Relaxed structures from a DFT study of these cases:
- an O vacancy with added N near the interface of amorphous HfO2 on amorphous SiO2
- an O vacancy near the interface of amorphous HfO2 on amorphous SiO2

They can include metastable forms and reference structures, such as a clean host or a free molecule. Learned potentials proposed many of the starting structures, and made any amorphous part.

A periodic cell (Hf40NO149Si35, charge +3), relaxed in r2SCAN:
225
Lattice="11 0 0 0 11 0 0 0 24.3671" pbc="T T T"
O 7.009 3.569 0.146
Si 8.024 2.295 0.219
Hf 8.02 7.287 0.225
Hf 3.355 10.77 0.168
O 1.239 3.265 0.552
Hf 4.393 7.615 0.779
O 0.956 8.668 0.843
O 7.069 1.183 1.019
O 9.333 2.69 1.14
Hf 10.571 4.542 1.109
O 1.721 0.355 1.335
O 6.274 8.04 1.343
O 8.717 5.712 1.487
Hf 10.91 10.527 1.547
O 8.982 8.565 1.582
Hf 7.242 10 1.578
O 4.078 0.927 1.805
O 3.511 9.318 1.785
Hf 2.415 2.206 1.98
O 9.006 0.024 2.129
O 0.688 5.785 2.211
O 3.442 6.755 2.344
O 4.211 3.421 2.47
Hf 5.704 1.948 2.641
O 7.361 3.07 3.011
Hf 1.547 7.629 2.978
O 5.786 10.767 2.962
O 0.052 1.157 3.106
O 0.226 9.244 3.143
Hf 9.191 1.847 3.18
O 9.81 4.082 3.245
Hf 7.941 4.996 3.252
O 1.438 3.341 3.356
Hf 3.689 10.453 3.422
Hf 4.089 5.212 3.516
Hf 9.357 8.483 3.529
O 6.029 5.649 3.597
O 7.551 9.25 3.581
O 2.579 1.047 3.835
Hf 0.444 4.878 4.234
O 10.87 7.039 4.231
O 2.771 8.705 4.325
O 2.201 5.92 4.439
O 8.35 6.803 4.389
O 8.144 0.622 4.494
O 5.476 1.66 4.623
Hf 1.103 1.807 4.967
Hf 6.504 10.308 4.954
O 9.939 2.32 5.224
O 4.045 3.994 5.202
O 4.474 10.337 5.312
O 4.409 6.443 5.42
O 7.606 4.538 5.469
O 6.018 8.34 5.596
Hf 6.484 6.353 5.674
O 1.403 3.75 5.842
O 9.654 9.161 5.755
O 10.265 5.132 5.95
Hf 3.967 8.469 6.048
O 0.254 0.276 6.09
Hf 9.801 7.055 6.064
Hf 9.157 0.465 6.216
Hf 4.491 2.345 6.205
Hf 2.823 5.273 6.371
O 2.593 1.684 6.486
Hf 9.014 3.639 6.608
O 7.109 10.817 6.796
O 8.048 6.848 7.008
O 0.468 7.589 7.022
O 8.268 1.917 7.209
Hf 0.251 9.598 7.298
O 2.281 9.601 7.304
O 3.207 7.015 7.448
O 5.842 2.879 7.613
O 3.548 3.909 7.716
O 5.813 5.907 7.911
O 10.832 3.033 7.955
O 1.346 5.211 8.017
O 4.764 9.037 7.997
Hf 1.819 2.816 8.06
O 9.714 10.645 8.164
O 4.484 0.778 8.254
Hf 6.747 1.113 8.407
O 8.697 4.311 8.53
Hf 1.629 7.152 8.74
Hf 7.759 6.154 8.871
Hf 3.323 10.115 8.927
O 2.253 0.974 9.062
N 3.601 1.57 9.178
O 9.782 6.48 9.228
Hf 4.829 7.376 9.205
Hf 5.014 4.06 9.252
Hf 10.717 4.601 9.287
O 0.406 8.764 9.302
O 6.897 10.5 9.631
O 8.327 1.682 9.662
O 6.869 7.692 9.702
O 2.99 8.309 9.743
O 3.767 5.76 9.859
O 5.92 2.331 10.123
O 1.414 3.494 10.141
Hf 9.27 10.973 10.118
O 6.701 4.857 10.161
O 1.008 6.142 10.468
Hf 7.889 3.285 10.721
O 9.008 9.05 10.76
O 10.828 0.779 10.861
O 9.888 3.686 10.924
Hf 10.457 7.652 10.888
O 3.962 3.638 11.073
O 5.05 8.247 11.136
Hf 6.997 9.216 11.119
O 3.915 10.556 11.069
Hf 4.28 1.657 11.392
Hf 2.55 5.036 11.489
Hf 0.378 2.458 11.707
O 9.12 6.499 11.921
O 7.856 10.985 11.982
Si 4.215 9.287 12.069
O 2.407 1.71 12.261
O 7.814 2.572 12.505
O 0.478 7.923 12.52
O 5.593 1.304 12.754
O 1.066 4.206 12.856
Si 7.207 1.136 12.959
O 3.433 5.925 12.995
O 7.394 8.096 12.98
O 3.058 8.769 13.021
O 5.522 9.679 13.036
Si 8.539 6.956 13.347
O 0.306 1.82 13.595
Si 1.83 1.346 13.791
O 1.887 10.786 14.046
Si 0.201 7.543 14.071
Si 6.252 8.609 14.079
O 9.653 4.114 14.199
O 7.767 5.836 14.199
Si 0.258 4.461 14.323
Si 4.311 6.048 14.35
O 5.327 7.339 14.292
O 9.6 7.742 14.285
Si 2.401 9.329 14.415
O 7.568 0.809 14.487
O 5.086 4.635 14.549
O 0.533 6.036 14.477
O 2.781 2.118 14.816
O 1.149 8.488 14.955
Si 8.447 4.693 15.149
O 7.051 9.35 15.251
O 3.539 9.361 15.554
O 0.703 3.793 15.714
O 7.229 3.764 15.708
O 3.5 6.325 15.732
Si 7.677 10.814 15.74
Si 5.613 3.916 15.925
O 4.918 2.473 16.191
Si 3.376 2.003 16.33
O 9.181 10.842 16.347
O 9.208 5.35 16.41
O 0.271 1.419 16.835
O 6.732 0.292 16.945
O 3.102 0.521 16.881
Si 0.865 2.933 17.076
Si 3.396 9.959 17.069
O 5.108 4.843 17.171
Si 4.247 6.231 17.185
O 2.473 2.93 17.304
O 5.362 7.389 17.392
Si 10.005 0.643 17.51
O 2.376 9.061 17.942
O 4.746 9.864 17.873
Si 8.974 5.711 17.967
O 7.685 6.616 18.113
Si 6.186 10.427 18.185
O 9.13 1.798 18.278
O 3.155 6.5 18.348
O 0.125 3.485 18.416
O 10.25 6.521 18.52
Si 6.506 7.58 18.529
O 7.075 9.102 18.479
O 10.446 10.612 18.682
O 8.691 4.359 18.801
Si 9.672 3.116 19.073
Si 2.634 7.887 19.05
O 6.062 0.354 19.476
O 1.258 7.6 19.791
Si 10.712 7.218 19.892
O 5.978 7.187 20.018
O 3.682 8.38 20.209
O 9.883 8.572 20.237
Si 9.917 10.182 20.157
O 8.453 10.775 20.46
Si 7.059 0.529 20.709
O 9.679 2.901 20.702
O 7.212 2.113 20.904
O 10.506 6.163 21.118
Si 4.785 7.541 21.056
O 10.882 10.814 21.305
O 4.026 6.228 21.635
Si 8.388 2.876 21.689
O 6.369 10.905 22.027
O 7.833 4.331 22.141
O 5.472 8.406 22.294
Si 0.371 0.302 22.745
O 0.954 1.829 22.651
O 2.578 4.105 22.715
O 5.192 4.166 22.727
Si 10.61 6.538 22.681
Si 3.879 5.122 22.821
O 0.932 7.52 22.792
Si 6.199 9.675 23.018
O 8.606 2.026 23.089
O 1.666 10.259 23.124
O 9.339 7.361 23.185
Si 6.662 4.565 23.252
Si 1.97 2.804 23.468
O 10.729 5.255 23.679
Si 1.574 8.647 23.701
O 6.68 6.079 23.773
O 3.193 8.609 23.803
O 7.537 9.303 23.874
O 10.432 0.011 24.012
O 3.128 1.83 24.082
O 3.876 5.927 24.222
O 5.284 10.206 24.279

A periodic cell (Hf40NO149Si35, charge +4, net moment 1 μB), relaxed in r2SCAN:
225
Lattice="11 0 0 0 11 0 0 0 24.3671" pbc="T T T"
O 6.994 3.685 0.07
Hf 8.003 7.372 0.117
Si 7.965 2.377 0.161
Hf 3.244 10.768 0.236
O 0.754 8.693 0.528
O 1.154 3.309 0.618
O 7.006 1.261 0.946
Hf 4.305 7.636 0.888
O 9.273 2.815 1.071
Hf 10.54 4.657 1.12
O 6.219 8.038 1.246
O 1.546 0.285 1.286
Hf 10.758 10.326 1.285
O 8.681 5.821 1.45
O 9.008 8.716 1.423
Hf 7.229 10.083 1.493
O 3.934 0.896 1.884
O 3.344 9.29 1.92
O 9.017 0.143 2.012
Hf 2.197 2.111 2.055
O 0.601 5.908 2.314
O 4.14 3.408 2.482
O 3.406 6.734 2.47
Hf 5.626 1.984 2.614
O 0.168 1.567 2.971
O 7.347 3.033 2.974
O 0.192 9.168 3
O 5.784 10.803 2.95
Hf 9.196 1.902 3.085
O 9.786 4.15 3.239
Hf 7.866 4.994 3.151
Hf 1.642 7.708 3.226
O 7.515 9.183 3.337
Hf 9.314 8.345 3.441
O 1.6 3.544 3.549
Hf 3.716 10.484 3.527
Hf 3.982 5.118 3.603
O 5.948 5.54 3.602
O 2.497 0.999 3.904
Hf 0.325 5.081 4.281
O 8.319 6.69 4.296
O 8.142 0.62 4.4
O 10.908 7.174 4.443
O 2.782 8.783 4.525
O 5.335 1.737 4.57
O 2.182 6.011 4.618
Hf 1.03 1.911 4.936
Hf 6.635 10.182 4.859
O 9.945 2.311 5.184
O 3.907 3.945 5.311
O 7.588 4.451 5.449
O 9.216 9.127 5.382
O 4.634 10.319 5.351
O 6.119 8.264 5.473
Hf 6.561 6.283 5.633
O 4.488 6.361 5.571
O 0.266 0.141 5.712
O 1.282 3.876 5.769
O 10.178 5.307 6.013
Hf 9.184 0.35 6.104
Hf 4.425 2.274 6.223
Hf 9.845 7.341 6.249
Hf 4.14 8.435 6.169
O 2.432 1.653 6.527
Hf 9.042 3.638 6.533
Hf 2.844 5.27 6.555
O 7.163 10.763 6.761
O 8.041 6.813 7.045
O 0.485 8.122 7.118
O 8.434 1.847 7.229
Hf 0.865 10.151 7.311
O 3.26 7.026 7.535
O 2.787 9.654 7.517
O 5.903 2.755 7.577
O 0.078 3.142 7.795
O 9.848 10.405 7.825
O 3.453 3.73 7.876
O 1.279 5.544 7.923
O 4.461 0.8 7.988
O 5.123 8.736 7.991
O 5.866 5.724 8.074
Hf 6.87 1.012 8.35
Hf 1.824 2.367 8.369
O 8.867 4.261 8.476
Hf 1.659 7.426 8.742
O 1 0.571 8.786
Hf 7.837 6.038 8.927
N 3.706 1.201 9.064
Hf 5.138 3.965 9.241
Hf 10.855 4.678 9.183
O 9.862 6.549 9.152
Hf 4.063 10.039 9.185
Hf 4.952 7.231 9.335
O 0.47 8.996 9.599
O 6.138 10.464 9.624
O 8.467 1.157 9.688
O 6.959 7.559 9.829
O 3.168 8.302 9.778
Hf 10.149 10.791 9.812
O 3.892 5.659 9.945
O 6.007 2.183 10.09
O 1.427 3.491 10.171
O 6.91 4.602 10.168
O 1.089 6.209 10.42
Hf 8.06 2.959 10.632
O 9.105 9.256 10.673
O 9.928 3.718 10.856
Hf 10.457 7.657 10.887
O 3.979 3.521 10.97
Hf 7.104 9.332 11.014
O 5.128 8.399 11.219
O 10.797 0.883 11.254
O 3.824 10.572 11.306
Hf 4.347 1.612 11.445
Hf 2.625 5.024 11.448
O 8.982 6.608 11.79
Hf 0.365 2.61 11.873
Si 4.186 9.274 12.242
O 7.358 10.899 12.158
O 2.453 1.84 12.309
O 7.907 2.451 12.477
O 0.421 7.79 12.555
O 1.104 4.351 12.935
O 7.285 8.17 12.931
O 5.496 1.589 12.965
O 3.548 5.884 12.955
Si 7.078 1.187 13.083
O 2.963 8.628 13.054
Si 8.414 6.989 13.239
O 5.257 9.722 13.398
Si 1.911 1.374 13.818
O 0.424 1.978 13.773
O 1.891 10.79 13.889
O 7.723 5.776 14.037
Si 0.092 7.534 14.115
Si 6.22 8.646 14.133
O 9.48 7.702 14.228
O 9.712 4.146 14.251
Si 4.363 6.032 14.339
Si 0.314 4.515 14.421
O 5.402 7.295 14.398
Si 2.275 9.324 14.374
O 7.496 0.893 14.603
O 5.097 4.603 14.581
O 0.503 6.093 14.671
O 2.912 1.97 14.913
O 0.958 8.607 14.94
Si 8.446 4.757 15.085
O 7.117 9.34 15.273
O 3.36 9.372 15.565
O 7.281 3.799 15.709
O 3.5 6.301 15.714
O 0.769 3.822 15.804
Si 7.714 10.806 15.759
Si 5.676 3.913 15.932
O 5.03 2.477 16.284
O 9.091 5.55 16.337
O 9.253 10.851 16.261
Si 3.503 1.967 16.417
O 0.392 1.361 16.849
O 6.827 0.205 17.047
O 3.367 0.513 17.09
Si 0.956 2.888 17.112
Si 3.409 9.919 17.075
O 5.132 4.853 17.189
Si 4.222 6.206 17.16
O 2.564 2.9 17.343
O 5.459 7.292 17.374
Si 10.077 0.596 17.454
O 4.856 9.578 17.689
Si 8.951 5.683 17.932
O 2.366 9.132 18.012
O 9.212 1.743 18.23
Si 6.218 10.28 18.195
O 7.587 6.413 18.318
O 3.199 6.585 18.334
O 0.227 3.405 18.469
O 10.166 6.565 18.491
O 7.128 8.979 18.543
O 8.776 4.263 18.649
O 10.416 10.512 18.608
Si 6.507 7.497 18.654
Si 9.741 3.048 19.045
Si 2.59 7.923 19.076
O 5.942 0.154 19.498
O 1.21 7.527 19.723
Si 10.655 7.208 19.883
O 5.833 7.171 20.072
Si 9.889 10.187 20.11
O 3.593 8.426 20.256
O 9.884 8.58 20.267
O 8.4 10.735 20.412
Si 6.994 0.481 20.675
O 9.654 2.867 20.664
O 7.183 2.069 20.753
O 10.44 6.142 21.09
Si 4.671 7.585 21.133
O 10.889 10.918 21.162
Si 8.32 2.845 21.597
O 3.894 6.297 21.716
O 7.757 4.31 21.98
O 6.309 10.978 22.043
O 5.378 8.495 22.291
Si 0.384 0.361 22.621
O 0.938 1.901 22.636
Si 10.637 6.591 22.635
O 1.004 7.527 22.573
O 5.154 4.232 22.676
O 2.543 4.147 22.82
Si 3.839 5.16 22.888
O 8.503 2.046 23.025
Si 6.094 9.752 23.032
O 1.688 10.313 22.97
Si 6.651 4.624 23.132
O 9.401 7.465 23.144
Si 1.912 2.843 23.543
Si 1.556 8.688 23.512
O 6.756 6.16 23.553
O 10.762 5.356 23.69
O 10.375 0.029 23.815
O 7.468 9.364 23.814
O 3.146 8.645 23.855
O 3.023 1.836 24.184
O 3.918 5.952 24.295
O 5.21 10.271 24.318

A periodic cell (Hf40NO149Si35, charge +4, net moment 1 μB), relaxed in r2SCAN:
225
Lattice="11 0 0 0 11 0 0 0 24.3671" pbc="T T T"
Si 8.03 2.294 0.21
O 7.004 3.561 0.152
Hf 8.012 7.29 0.206
Hf 3.355 10.771 0.157
O 1.234 3.27 0.553
Hf 4.399 7.616 0.753
O 0.964 8.655 0.858
O 7.081 1.179 1.02
O 9.336 2.69 1.14
Hf 10.568 4.544 1.093
O 6.274 8.046 1.343
O 1.732 0.353 1.361
O 8.716 5.714 1.476
O 8.978 8.562 1.574
Hf 7.239 9.995 1.568
Hf 10.915 10.532 1.55
O 4.083 0.935 1.795
O 3.513 9.321 1.773
Hf 2.425 2.218 1.965
O 9.011 0.015 2.144
O 0.692 5.782 2.21
O 3.437 6.767 2.329
O 4.214 3.433 2.457
Hf 5.711 1.95 2.61
Hf 1.538 7.64 2.946
O 7.361 3.076 3.008
O 5.782 10.765 2.953
O 0.05 1.152 3.126
O 0.224 9.251 3.15
Hf 9.185 1.851 3.172
O 9.805 4.088 3.241
Hf 7.938 5.002 3.227
O 1.439 3.337 3.364
Hf 3.693 10.458 3.402
Hf 4.09 5.23 3.479
Hf 9.351 8.491 3.513
O 6.026 5.668 3.581
O 7.546 9.253 3.587
O 2.603 1.066 3.844
Hf 0.443 4.879 4.216
O 10.862 7.039 4.213
O 2.775 8.705 4.314
O 2.207 5.906 4.442
O 8.338 6.808 4.381
O 8.135 0.631 4.493
O 5.483 1.66 4.595
Hf 1.099 1.785 4.945
Hf 6.498 10.323 4.947
O 9.929 2.329 5.224
O 4.068 4.02 5.188
O 4.463 10.352 5.313
O 4.409 6.463 5.411
O 7.579 4.549 5.47
Hf 6.485 6.372 5.649
O 6.005 8.362 5.616
O 9.653 9.16 5.761
O 1.418 3.725 5.865
O 10.267 5.125 5.935
Hf 9.786 7.045 6.038
Hf 3.953 8.485 6.032
O 0.247 0.284 6.097
Hf 4.471 2.36 6.142
Hf 9.147 0.484 6.209
Hf 2.859 5.288 6.351
O 2.601 1.671 6.523
Hf 8.995 3.655 6.597
O 7.106 10.828 6.795
O 8.04 6.849 7.001
O 0.447 7.572 7.014
O 8.26 1.933 7.21
Hf 0.209 9.585 7.276
O 2.253 9.603 7.276
O 3.189 7.012 7.448
O 5.769 2.776 7.63
O 3.539 3.895 7.728
O 10.759 3.059 7.931
O 5.803 5.899 7.923
Hf 1.716 2.93 7.967
O 1.328 5.173 7.998
O 4.709 9.04 8.045
O 9.699 10.647 8.159
Hf 6.787 1.101 8.422
O 4.501 0.673 8.474
O 8.671 4.323 8.534
Hf 1.587 7.11 8.715
Hf 7.749 6.16 8.865
Hf 3.216 9.991 8.951
O 2.419 1.069 9.1
N 3.699 1.529 9.169
O 9.784 6.496 9.222
Hf 4.827 7.351 9.226
Hf 5.01 4.049 9.277
Hf 10.667 4.608 9.318
O 0.433 8.784 9.286
O 6.96 10.485 9.622
O 8.351 1.696 9.672
O 6.861 7.686 9.718
O 2.948 8.227 9.78
O 3.779 5.731 9.866
O 1.393 3.485 10.091
Hf 9.28 10.973 10.119
O 5.946 2.326 10.175
O 6.691 4.856 10.168
O 0.991 6.119 10.457
Hf 7.876 3.283 10.749
O 10.873 0.772 10.812
O 9.025 9.059 10.781
O 9.884 3.677 10.937
Hf 10.464 7.658 10.902
O 3.953 3.623 11.083
O 5.04 8.285 11.122
Hf 7.006 9.219 11.133
O 3.915 10.593 11.076
Hf 4.327 1.675 11.486
Hf 2.541 5.037 11.505
Hf 0.395 2.445 11.691
O 9.13 6.501 11.914
O 7.843 0.004 11.985
Si 4.223 9.318 12.08
O 2.422 1.706 12.271
O 7.822 2.582 12.534
O 0.502 7.907 12.518
O 1.072 4.198 12.841
O 5.608 1.331 12.852
Si 7.235 1.144 13.001
O 3.433 5.933 12.986
O 7.406 8.097 12.977
O 3.067 8.793 13.022
O 5.544 9.69 13.032
Si 8.549 6.953 13.346
O 0.302 1.815 13.574
Si 1.823 1.341 13.802
Si 0.219 7.532 14.074
Si 6.264 8.611 14.083
O 1.863 10.781 14.053
O 9.655 4.117 14.185
O 7.77 5.835 14.188
Si 0.259 4.451 14.319
Si 4.314 6.054 14.347
O 5.328 7.346 14.273
O 9.617 7.736 14.275
Si 2.405 9.335 14.425
O 7.63 0.799 14.509
O 5.085 4.638 14.537
O 0.551 6.023 14.468
O 2.779 2.113 14.818
O 1.165 8.475 14.957
Si 8.449 4.691 15.143
O 7.067 9.344 15.253
O 3.55 9.377 15.554
O 0.702 3.775 15.703
O 7.229 3.763 15.693
O 3.504 6.335 15.725
Si 7.704 10.799 15.763
Si 5.613 3.918 15.917
O 4.92 2.475 16.18
Si 3.38 2.007 16.335
O 9.211 5.348 16.4
O 9.202 10.815 16.376
O 0.282 1.413 16.841
O 6.741 0.287 16.947
O 3.106 0.527 16.887
Si 0.869 2.931 17.078
Si 3.402 9.965 17.076
O 5.108 4.847 17.159
Si 4.249 6.236 17.182
O 2.477 2.94 17.3
O 5.364 7.392 17.389
Si 10.023 0.635 17.527
O 2.379 9.062 17.937
O 4.751 9.867 17.878
Si 8.975 5.71 17.959
O 7.686 6.614 18.103
Si 6.191 10.427 18.19
O 9.143 1.791 18.286
O 3.155 6.501 18.343
O 0.127 3.49 18.412
O 10.252 6.52 18.509
Si 6.51 7.58 18.525
O 7.08 9.102 18.48
O 10.468 10.611 18.703
O 8.69 4.356 18.79
Si 2.634 7.888 19.047
Si 9.676 3.119 19.071
O 6.066 0.358 19.477
O 1.257 7.604 19.787
Si 10.713 7.217 19.882
O 5.982 7.187 20.016
O 3.682 8.378 20.208
O 9.878 8.564 20.239
Si 9.917 10.174 20.165
O 8.454 10.774 20.464
Si 7.062 0.534 20.707
O 9.682 2.915 20.702
O 7.215 2.118 20.905
Si 4.787 7.539 21.049
O 10.512 6.157 21.107
O 10.875 10.799 21.323
O 4.03 6.227 21.634
Si 8.39 2.885 21.684
O 6.369 10.912 22.027
O 7.829 4.335 22.152
O 5.471 8.403 22.297
O 0.944 1.83 22.655
O 2.569 4.107 22.711
O 5.183 4.158 22.735
Si 10.605 6.536 22.666
Si 0.36 0.304 22.753
Si 3.873 5.12 22.816
O 0.92 7.526 22.796
Si 6.197 9.678 23.009
O 8.615 2.032 23.085
O 1.655 10.263 23.147
O 9.327 7.351 23.168
Si 6.652 4.559 23.257
Si 1.961 2.809 23.462
O 10.728 5.256 23.672
Si 1.57 8.645 23.704
O 6.661 6.072 23.791
O 3.19 8.612 23.794
O 7.535 9.305 23.87
O 10.427 0.02 24.028
O 3.115 1.836 24.091
O 3.865 5.925 24.22
O 5.282 10.206 24.275

A periodic cell (Hf40NO149Si35, charge +2, net moment 1 μB), relaxed in r2SCAN:
225
Lattice="11 0 0 0 11 0 0 0 24.3671" pbc="T T T"
O 7.008 3.551 0.141
Si 8.021 2.273 0.22
Hf 8.056 7.295 0.244
Hf 3.357 10.752 0.168
O 1.252 3.232 0.55
Hf 4.4 7.604 0.791
O 0.945 8.64 0.827
O 7.076 1.155 1.013
O 9.337 2.668 1.127
Hf 10.581 4.522 1.097
O 1.707 0.325 1.305
O 8.739 5.67 1.43
O 6.281 8.025 1.352
Hf 10.898 10.498 1.539
O 8.976 8.555 1.616
Hf 7.266 9.964 1.615
O 4.056 0.903 1.814
O 3.511 9.296 1.783
Hf 2.372 2.16 2.011
O 9.021 0.013 2.167
O 0.702 5.759 2.181
O 3.439 6.732 2.334
O 4.198 3.384 2.458
Hf 5.701 1.927 2.637
O 7.363 3.044 2.993
Hf 1.54 7.606 2.967
O 5.783 10.759 2.964
O 0.084 1.208 3.056
Hf 9.198 1.855 3.184
O 9.812 4.073 3.225
Hf 7.943 4.997 3.193
O 0.277 9.266 3.15
O 1.478 3.356 3.384
Hf 3.685 10.427 3.429
Hf 4.066 5.17 3.496
O 6.007 5.602 3.535
Hf 9.403 8.566 3.648
O 7.542 9.245 3.608
O 2.559 1.007 3.848
Hf 0.433 4.891 4.239
O 10.9 7.02 4.197
O 8.295 6.732 4.34
O 2.79 8.68 4.318
O 2.21 5.908 4.436
O 8.14 0.64 4.505
O 5.474 1.65 4.623
Hf 1.109 1.821 4.983
Hf 6.501 10.324 4.963
O 9.946 2.324 5.215
O 4.038 3.979 5.197
O 4.467 10.334 5.319
O 4.428 6.425 5.405
O 7.561 4.499 5.462
Hf 6.509 6.346 5.588
O 6.015 8.343 5.584
O 9.658 9.267 5.803
O 1.401 3.748 5.867
O 10.241 5.128 5.924
Hf 9.768 7.098 6.009
Hf 3.982 8.452 6.035
O 0.274 0.312 6.123
Hf 9.174 0.479 6.221
Hf 4.505 2.35 6.211
Hf 2.826 5.277 6.362
O 2.612 1.693 6.488
Hf 8.997 3.661 6.586
O 7.097 10.835 6.807
O 8.009 6.839 6.98
O 0.466 7.59 7.007
O 8.28 1.928 7.221
Hf 0.218 9.597 7.305
O 2.266 9.591 7.308
O 3.218 7.015 7.443
O 5.851 2.891 7.622
O 3.555 3.925 7.719
O 10.838 3.035 7.974
O 1.347 5.218 8.022
O 5.781 5.88 7.974
O 4.768 9.041 7.992
Hf 1.824 2.828 8.055
O 9.706 10.669 8.193
O 4.493 0.788 8.262
Hf 6.761 1.131 8.409
O 8.694 4.323 8.516
Hf 1.619 7.169 8.71
Hf 7.746 6.157 8.848
Hf 3.317 10.118 8.902
O 2.264 0.988 9.069
N 3.61 1.59 9.175
Hf 5.026 4.091 9.246
Hf 4.825 7.386 9.203
Hf 10.711 4.616 9.273
O 9.755 6.484 9.264
O 0.388 8.764 9.31
O 6.904 10.515 9.644
O 8.333 1.694 9.68
O 6.87 7.704 9.697
O 2.983 8.322 9.736
O 3.76 5.776 9.874
O 5.927 2.351 10.129
Hf 9.272 10.985 10.134
O 1.421 3.514 10.152
O 6.717 4.871 10.187
O 1.005 6.159 10.457
Hf 7.891 3.299 10.732
O 9.008 9.059 10.78
O 10.832 0.79 10.883
O 9.89 3.703 10.925
Hf 10.456 7.653 10.888
O 3.962 3.654 11.079
O 5.048 8.256 11.14
Hf 6.998 9.221 11.112
O 3.917 10.572 11.06
Hf 4.282 1.676 11.379
Hf 2.547 5.054 11.47
Hf 0.381 2.48 11.698
O 9.127 6.51 11.955
O 7.85 10.991 12.003
Si 4.21 9.306 12.058
O 2.409 1.717 12.263
O 7.811 2.584 12.52
O 0.481 7.921 12.529
O 5.585 1.318 12.756
O 1.058 4.225 12.86
Si 7.197 1.149 12.963
O 3.422 5.94 12.996
O 7.389 8.111 12.994
O 3.049 8.794 13.011
O 5.508 9.693 13.042
Si 8.54 6.981 13.367
O 0.305 1.847 13.596
Si 1.823 1.358 13.784
Si 0.198 7.55 14.076
Si 6.239 8.625 14.079
O 1.858 10.797 14.054
O 9.643 4.118 14.202
O 7.768 5.864 14.229
Si 0.25 4.467 14.319
Si 4.301 6.06 14.344
O 5.317 7.352 14.299
O 9.6 7.772 14.304
Si 2.392 9.344 14.405
O 7.546 0.829 14.501
O 5.08 4.647 14.549
O 0.51 6.043 14.498
O 2.777 2.117 14.819
O 1.157 8.488 14.959
Si 8.444 4.701 15.154
O 7.031 9.366 15.259
O 3.535 9.382 15.543
O 0.696 3.798 15.714
O 7.222 3.773 15.71
O 3.492 6.33 15.732
Si 7.668 10.826 15.743
Si 5.606 3.923 15.92
O 4.914 2.479 16.19
Si 3.372 2.009 16.33
O 9.18 10.85 16.338
O 9.212 5.334 16.422
O 0.271 1.421 16.836
O 3.103 0.53 16.896
O 6.748 0.299 16.972
Si 0.861 2.938 17.073
Si 3.398 9.965 17.062
O 5.098 4.843 17.171
Si 4.239 6.233 17.182
O 2.469 2.937 17.303
O 5.357 7.386 17.393
Si 10.002 0.646 17.505
O 2.383 9.063 17.938
O 4.754 9.863 17.853
Si 8.974 5.708 17.973
O 7.681 6.609 18.106
Si 6.188 10.422 18.196
O 9.13 1.803 18.273
O 3.147 6.499 18.345
O 0.123 3.486 18.417
O 10.248 6.525 18.518
Si 6.501 7.57 18.53
O 7.071 9.092 18.488
O 10.441 10.61 18.674
O 8.692 4.361 18.816
Si 2.635 7.889 19.048
Si 9.672 3.115 19.079
O 6.047 0.334 19.496
O 1.254 7.614 19.782
Si 10.711 7.221 19.893
O 5.972 7.164 20.013
O 3.688 8.374 20.204
O 9.877 8.572 20.231
Si 9.916 10.182 20.152
O 8.451 10.776 20.448
Si 7.056 0.524 20.719
O 9.68 2.889 20.703
O 7.213 2.11 20.895
O 10.509 6.159 21.109
Si 4.786 7.532 21.059
O 10.885 10.812 21.294
O 4.02 6.223 21.634
Si 8.388 2.867 21.693
O 6.385 10.901 22.043
O 7.846 4.325 22.145
O 5.485 8.405 22.277
O 0.959 1.811 22.649
Si 0.375 0.284 22.744
O 2.596 4.081 22.718
O 5.213 4.172 22.714
Si 10.628 6.516 22.679
Si 3.888 5.111 22.824
O 0.956 7.493 22.776
Si 6.209 9.663 23.028
O 8.598 2.007 23.083
O 1.664 10.233 23.109
O 9.369 7.35 23.192
Si 6.677 4.569 23.261
Si 1.988 2.776 23.47
O 10.754 5.22 23.653
Si 1.58 8.624 23.695
O 6.701 6.08 23.782
O 3.198 8.588 23.8
O 7.547 9.289 23.876
O 3.147 1.788 24.049
O 10.424 10.987 23.997
O 3.889 5.915 24.221
O 5.279 10.18 24.274
